First-principles data

## Ge-N cleavage by aqueous OH⁻ etchant on surface-oxidized Ge nitride (surface cluster model Ge(OH)3-NHGe(OH)3), 3 further explicit waters, etchant at 1 mol/L, associative path
ωB97M-V/C-PCM//B3LYP-D4 results
remark: this method missed its lab check
Gibbs free energy of the reactant complex relative to the separated reactants at 25 °C: -26.9 kJ mol⁻¹
G(TS1) − G(separated reactants) for Ge–O bond formation with H transfer at 25 °C: -5.3 kJ mol⁻¹
ΔG(INT1, adduct) at 25 °C relative to separated reactants: -30.9 kJ mol⁻¹
ΔG of TS2 vs. separated reactants (H transfer, 25 °C): -1.7 kJ mol⁻¹
Gibbs free energy change from the separated reactants to the second intermediate, an adduct, at 25 °C: -20.3 kJ mol⁻¹
ΔG‡ for H transfer via TS3 measured from the separated reactants at 25 °C: -11.5 kJ mol⁻¹

## gas-phase dissociative electron attachment e⁻ + Re(O)Me → ReO + CH3⁻
ωB97M-V//ωB97X-D3(BJ) results
remark: not checked against measurements; a ground state's spin is unsure; lacks the spin-orbit correction
0 K thermochemical threshold energy: 3.11 eV

## single interstitial Rb atom in a-Al2O3, charge +1, Fermi level at mid-gap, mean over cells' lowest sites
r2SCAN results
remark: not checked against measurements; a learned potential made the glass
solution energy referenced to bulk Rb: -0.66 eV
E_sol vs. isolated Rb atom: -1.41 eV

## 4H-silicon carbide, defect pair of an O interstitial and a substitutional Cl impurity at the C site, 4H polytype, charge +3, C1 symmetry, local vibrational mode: the only one, an asymmetric C-O-Si stretch
r2SCAN results
remark: the structure may be metastable in r2SCAN
harmonic ¹⁶O → ¹⁸O isotope shift for the defect O atom: -36.4 cm-1
¹²C→¹³C isotope shift of the harmonic frequency for one C atom 1.43 Å from the defect's O: -16.4 cm-1

## gaseous RhCp(NH3)⁻, rearranged, anion of: ammine(cyclopentadienyl)rhodium
ωB97M-V//ωB97X-D3(BJ) results
remark: the ion is at best metastable
GS spin multiplicity: 2

## the gas-phase dissociative ionization e⁻ + BMe2(OH2) → BMe(OH2)⁺ + CH3 + 2 e⁻
CCSD(T)//ωB97X-D3(BJ) results
remark: not checked against measurements
0 K thermochemical threshold energy: 9.66 eV

## hafnon (hafnium orthosilicate), defect pair of an O-site vacancy and Si on the Hf site, charge +2, Cs symmetry, local vibrational mode: the 2nd highest of 5, mostly of atoms other than the defect's Si, in a phonon gap
r2SCAN results
remark: its lab check passed, but had no case like this
harmonic frequency ω: 837 cm-1
ω_harm (96-site cell): 836 cm-1

## two H trapped at one O vacancy in amorphous In–Ga–Zn–O with an In:Ga:Zn cation ratio of 4:2:3
HSE06 (relaxed in HSE06) results
remark: a learned potential made the glass; not checked against measurements; in r2SCAN it would probably ionise first at some sites; a larger cell would probably lower r2SCAN's barrier at some sites
standard deviation across sites of the minimum single-step activation energy for 2 M–H → M–H + OH (M = metal, q = 0): 0.44 eV

## MoI3 adsorbed on Si-terminated Mo5Si3(110)
RPBE//rev-vdW-DF2 results
remark: the same calculation in rev-vdW-DF2 missed its lab check
adsorption energy E_ads (negative = bound): -3.92 eV
formation energy E_f with respect to solid molybdenum and gaseous HI and H2: -3.58 eV

## diffusion of the O self-interstitial along the (10-14) twin boundary in corundum Al2O3, charge -2
DD-PBE0 results
remark: not checked against measurements; no finite-size charge correction; the two grains differ in potential
diffusion barrier along [-12-10]: 1.64 eV
diffusion barrier along [-2021]: 1.29 eV
lowest activation energy for migration along the boundary minus that in the bulk: 0.77 eV

## pristine (0001) facet of hexagonal-phase La2O3, C atom (in C2H6N; bonded to 3 H and N) of the adsorbed product of the step SiMe3(NMe2) → SiMe3* + NMe2*, coverage 0.83 per nm²
r²SCAN ΔSCF on r²SCAN+rVV10 geometries results
remark: not checked against measurements; the product may have lower forms; a little less sure, as it converged slowly
C 1s binding energy shift vs. C bound to 3 H and N in gas-phase DMATMS: -1.45 eV
C 1s binding energy shift due to final-state screening (reference: carbon attached to 3 H and one N in an isolated SiMe3(NMe2) molecule): -1.32 eV

## MoO(C2H5)Cl3 adsorbed on the Mo (110) facet
optB88-vdW//rev-vdW-DF2 results
remark: the same calculation in rev-vdW-DF2 missed its lab check; some starts fell apart, so it may be short-lived
energy of formation from Mo(s), CH4(g), HCl(g), H2O(g) and H2(g): -4.47 eV